First-principles data

Calculations on S substituting for Te (site 3 of 4) in Hg2Zn3SeTe4 (space group Cm) (1 in 12) with r2SCAN+rVV10+SOC (remark: doubtful: it includes the strain energy of another functional's geometry) yield an energy of substitution of -0.4 eV.
With DFT (PBEsol), we obtain for Ba1 Lu4 O9 Sr2 (space group R32) a formation energy per atom of -3.3 eV/atom.
Calculations on a Gd1 K1 Te4(100) slab (space group P4/nbm) (10.1 Å film) with HSE12s yield a calculated band gap of 1.4 eV.
With DFT (PBEsol), we obtain for Ag1 Co6 Ir4 Rh1 (space group Fmm2) an electronic density of states near the Fermi level (within about 0.4 eV) of 1.320 states/eV per atom, a spin polarization P close to the Fermi level of -28.15 %, a maximum site-projected spin moment of 1.688 Bohr magnetons and a mixing energy relative to Ir₂Co₃Ag and Ir₂Co₃Rh in the Pmm2 structure of 17.93 meV/atom.
With DFT (LDA), we obtain for an In1 Rh2 Ta2(101) slab (space group I4/mmm) (9.3 Å film) (remark: doubtful: it includes the strain energy of another functional's geometry) a γ_surf of 2.7 J m⁻².
With MS-B86bl, we obtain for a Cu3 Pd1 Pt2(110) slab (space group P4/mmm) (7.7 Å film) a vacuum work function of 5.0 eV.
Calculations on the neutral oxygen vacancy (next to 3 Sn and 1 Zn) in O2 Sn1 Zn1 (space group Pm) (32-atom cell) with DFT (r2SCAN) yield a calculated widest DOS gap near the Fermi level E_F of 0.598 eV and a calculated energy gap between occupied and unoccupied states of 0.598 eV.
Calculations on Au12 In3 Sb1 (space group Fmm2) with DFT (PBEsol) yield a formation energy per atom of -0.1 eV/atom.
Calculations on C substituting for N (site 5 of 6) in HfZr4NbN6 (space group P3m1) (1 in 18) with DFT (PBEsol) yield an electronic density of states near the Fermi level (within about 0.4 eV) of 0.325 states/eV per atom.
With DFT (PBEsol), we obtain for Ca1 Mg1 O6 (space group C2) a V/N of 11 A^3/atom.
Calculations on As1 F2 O1 Sb1 Sr2 Ti2 (space group I4mm) with DFT (PBEsol) yield an electronic density of states near the Fermi level (within about 0.2 eV) of 0.424 states/eV per atom, a polycrystalline shear modulus in the Voigt-Reuss-Hill approximation of 40.79 GPa, a VRH Young's modulus of 104.2 GPa, an elastic constant C11 of 155.9 GPa, an elastic constant C12 of 80.95 GPa and an elastic constant C13 of 48.21 GPa.
With DFT (r2SCAN), we obtain for S1 Te2 Zn3 (space group C222) a unit-cell edge length a of 4.226 Å, a unit cell dimension b of 7.016 Å and a cell parameter along the c axis of 9.341 Å.